{"formula": "MgSiO2(OH)2", "sg": "Pm", "xc": "an optimally tuned hybrid (PBE-based)", "offset of the lowest direct gap above the band gap, calculated with the optimally tuned hybrid [eV]": 0.00, "tuned SR EXX fraction [%]": 35.2, "mean-square spread of the Wannier orbital chosen for optimal tuning [Å²]": 0.91}
{"formula": "Mg3PoSe2", "sg": "I-4m2", "xc": "an optimally tuned hybrid (PBE-based, with a spin-orbit correction)", "offset of the lowest direct gap above the band gap, calculated with the optimally tuned hybrid [eV]": 0.00}
{"formula": "Ca4Mg4Fe3H22", "sg": "No. 215", "xc": "an optimally tuned hybrid (PBE-based)", "offset of the lowest direct gap above the band gap, calculated with the optimally tuned hybrid [eV]": 0.00, "tuned SR EXX fraction [%]": 7.5, "mean-square spread of the Wannier orbital chosen for optimal tuning [Å²]": 1.67}
{"formula": "Na2PtH4", "sg": "No. 139", "xc": "an optimally tuned hybrid (PBE-based, with a spin-orbit correction)", "offset of the lowest direct gap above the band gap, calculated with the optimally tuned hybrid [eV]": 0.00}
{"formula": "(NH4)2B4O7·H2O", "sg": "No. 5", "xc": "an optimally tuned hybrid (PBE-based)", "offset of the lowest direct gap above the band gap, calculated with the optimally tuned hybrid [eV]": 0.01, "tuned SR EXX fraction [%]": 36.1, "mean-square spread of the Wannier orbital chosen for optimal tuning [Å²]": 0.86}
{"formula": "CsYHgO3", "sg": "No. 63", "xc": "an optimally tuned hybrid (PBE-based, with a spin-orbit correction)", "offset of the lowest direct gap above the band gap, calculated with the optimally tuned hybrid [eV]": 0.19}
{"formula": "SrMg2Br6", "sg": "No. 148", "xc": "an optimally tuned hybrid (PBE-based, with a spin-orbit correction)", "offset of the lowest direct gap above the band gap, calculated with the optimally tuned hybrid [eV]": 0.00}
{"formula": "baddeleyite-type NbON", "sg": "P21/c", "xc": "an optimally tuned hybrid (PBE-based, with a spin-orbit correction)", "offset of the lowest direct gap above the band gap, calculated with the optimally tuned hybrid [eV]": 0.11}
{"formula": "LuHS2", "sg": "No. 11", "xc": "an optimally tuned hybrid (PBE-based, with a spin-orbit correction)", "offset of the lowest direct gap above the band gap, calculated with the optimally tuned hybrid [eV]": 0.11}
{"formula": "TlCaBr3", "sg": "No. 63", "xc": "an optimally tuned hybrid (PBE-based, with a spin-orbit correction)", "offset of the lowest direct gap above the band gap, calculated with the optimally tuned hybrid [eV]": 0.17}
{"formula": "SrMgF4", "sg": "Cmc21", "xc": "an optimally tuned hybrid (PBE-based, with a spin-orbit correction)", "offset of the lowest direct gap above the band gap, calculated with the optimally tuned hybrid [eV]": 0.02}
{"formula": "CsScS2", "sg": "No. 122", "xc": "an optimally tuned hybrid (PBE-based, with a spin-orbit correction)", "offset of the lowest direct gap above the band gap, calculated with the optimally tuned hybrid [eV]": 0.00}